Simulation summary

We ran HSE06 on Au4PdSn3 (space group Pmm2) and found that its density of states within about 0.2 eV of the Fermi level is 0.340 states/eV per atom.
We ran HSE06 on Ag4Pd2GaAl (space group P-6m2) and found that its density of states within about 0.2 eV of the Fermi level is 0.361 states/eV per atom.
We ran HSE06 on ZrCo2As2 (space group I4/mmm) and found that its density of states within about 0.2 eV of the Fermi level is 0.268 states/eV per atom, its spin polarisation near the Fermi level is -22.55 % and its largest spin moment on one atom is 0.977 μB.
We ran SCAN on MgLa2Y (space group P4mm) (+1.6% biaxial strain in the (001) plane) and found that its density of states within about 0.2 eV of the Fermi level is 1.266 states/eV per atom, its mean Fermi velocity is 2.864 10⁵ m/s, its energy relative to the unstrained cell is 1.017 meV/atom and its mean in-plane stress, positive in tension is 0.422 GPa.
When BaHg2 (space group Imma) (in the BaIn2 lattice) is calculated with LDA (remark: doubtful), the density of states within about 0.2 eV of the Fermi level is 0.591 states/eV per atom.
We ran LDA on CaY2P (space group R-3m) and found that its density of states within about 0.2 eV of the Fermi level is 1.137 states/eV per atom and its mean Fermi velocity is 2.072 10⁵ m/s.
When TiPt6Pd (space group P4/mmm) (external pressure of 5 GPa) is calculated with HSE06, the density of states within about 0.2 eV of the Fermi level is 0.656 states/eV per atom.
When MgMoPt6 (space group P4/mmm) is calculated with HSE12, the density of states within about 0.2 eV of the Fermi level is 0.368 states/eV per atom.
We ran HISS on Pd5AgS (space group P4/mmm) (remark: doubtful) and found that its density of states within about 0.2 eV of the Fermi level is 0.317 states/eV per atom.
We ran LDA on SrZnSi (space group I41md) and found that its density of states within about 0.2 eV of the Fermi level is 0.542 states/eV per atom.
When TaTiVSi6 (space group Fmm2) is calculated with LDA, the density of states within about 0.2 eV of the Fermi level is 0.451 states/eV per atom.
We ran PBEsol on ordered In0.75Ga0.25Bi (space group P-4m2) and found that its density of states within about 0.2 eV of the Fermi level is 0.130 states/eV per atom.
We ran r2SCAN+SOC on ZrRhPtPd (space group Pmmm) and found that its density of states within about 0.2 eV of the Fermi level is 0.752 states/eV per atom and its mean Fermi velocity is 3.343 10⁵ m/s.
We ran PBEsol on Mn6N (space group P-31m) and found that its density of states within about 0.2 eV of the Fermi level is 1.055 states/eV per atom.
When ZnRhCuSi (space group F-43m) is calculated with PBEsol, the density of states within about 0.2 eV of the Fermi level is 0.410 states/eV per atom, the mean Fermi velocity is 7.390 10⁵ m/s, the Drude plasma energy (mean over directions) is 6.939 eV and the resistivity times mean free path, ρλ (mean over directions) is 7.768 10⁻¹⁶ Ω m².
We ran r2SCAN on Ti2MoB2 (space group P4/mbm) and found that its density of states within about 0.2 eV of the Fermi level is 0.465 states/eV per atom.
When BaSrGa2Sn2 (space group P4mm) is calculated with HSE06, the density of states within about 0.2 eV of the Fermi level is 0.455 states/eV per atom.
When hcp elemental cadmium (external pressure of 6 GPa) is calculated with SOGGA (remark: doubtful: the k-mesh, or the interpolation on it, may be too coarse), the density of states within about 0.2 eV of the Fermi level is 0.268 states/eV per atom, the mean Fermi velocity is 11.60 10⁵ m/s, the Drude plasma energy (mean over directions) is 8.287 eV, the Drude plasma energy (in the basal plane) is 7.128 eV, the Drude plasma energy (along c) is 10.22 eV and the resistivity times mean free path, ρλ (mean over directions) is 10.27 10⁻¹⁶ Ω m².
When Ba2Zn4Bi3P (space group C222) is calculated with HSE06 (remark: doubtful), the density of states within about 0.2 eV of the Fermi level is 0.209 states/eV per atom.
We ran r2SCAN on Rh3Ag2Sb (space group P-3m1) (+2.4% (0001) biaxial strain) and found that its density of states within about 0.2 eV of the Fermi level is 0.881 states/eV per atom, its energy relative to the unstrained cell is 17.67 meV/atom and its mean in-plane stress, positive in tension is 7.155 GPa.
When LaAgAlSi2 (space group I4mm) is calculated with r2SCAN+D3(BJ)-ATM, the density of states within about 0.2 eV of the Fermi level is 0.231 states/eV per atom.
We ran HSE06 on Hf2C (space group P-31m) and found that its density of states within about 0.2 eV of the Fermi level is 0.643 states/eV per atom.
When Mo2CuRh (space group I4/mmm) is calculated with PBEsol, the density of states within about 0.2 eV of the Fermi level is 1.125 states/eV per atom, the mean Fermi velocity is 3.321 10⁵ m/s, the shear modulus (Hill average) is 68.33 GPa, the Young's modulus (Hill average) is 188.3 GPa, the elastic constant C11 is 298.8 GPa and the elastic constant C12 is 285.4 GPa.
When PtNiGeSi (space group Pmn21) is calculated with HSEsol+SOC, the density of states within about 0.2 eV of the Fermi level is 0.227 states/eV per atom.
We ran MS1 on Cu4S3O (space group I-42m) (external pressure of 5 GPa) and found that its density of states within about 0.2 eV of the Fermi level is 0.413 states/eV per atom.
We ran HSE06 on SrIn2Ag3 (space group P6/mmm) and found that its density of states within about 0.2 eV of the Fermi level is 0.425 states/eV per atom.
We ran WC on BaYTe2 (space group P4/mmm) and found that its density of states within about 0.2 eV of the Fermi level is 0.460 states/eV per atom and its mean Fermi velocity is 5.959 10⁵ m/s.
We ran LDA on Ti3Co2Ga (space group P4/mmm) and found that its density of states within about 0.2 eV of the Fermi level is 1.001 states/eV per atom.
We ran PBEsol on Mg3Sc4Rh (space group P4/mmm) and found that its density of states within about 0.2 eV of the Fermi level is 0.992 states/eV per atom and its spin polarisation near the Fermi level is 4.22 %.
When AlB3P2Sb2 (space group Cmm2) (at 3 GPa) is calculated with r2SCAN+SOC, the density of states within about 0.2 eV of the Fermi level is 0.019 states/eV per atom.
When Zr2TiNbN4 (space group P3m1) is calculated with PBEsol, the density of states within about 0.2 eV of the Fermi level is 0.403 states/eV per atom, the shear modulus (Hill average) is 153.1 GPa, the Young's modulus (Hill average) is 389.4 GPa, the elastic constant C11 is 522.3 GPa, the elastic constant C12 is 160.0 GPa and the elastic constant C13 is 155.6 GPa.
We ran vdW-DF3-opt1 on CuNi4AlP (space group P4/mmm) and found that its density of states within about 0.2 eV of the Fermi level is 0.497 states/eV per atom.